First-principles data

Formula & Space group & Case & Theory & Result \\
\hline
molybdenum phosphide & No. 187 & under 8 GPa & DFT (PBEsol) & elastic constant C13 196.7 GPa; elastic constant C33 570.9 GPa; elastic constant C44 205.4 GPa; Poisson's ratio (Hill average) 0.257; longitudinal speed of sound in a polycrystal 7.928 km/s; transverse speed of sound in a polycrystal 4.537 km/s \\
ordered Sc$_{0.5}$Al$_{0.5}$N & No. 166 & - & DFT (PBE) & calculated band gap 0.53 eV \\